Simulation summary

[r²SCAN] Zr3TiN4 (R-3m): bulk modulus = 266 GPa
[r²SCAN] OsSi (Pm-3m), (110) surface: surface energy = 1.89 J/m2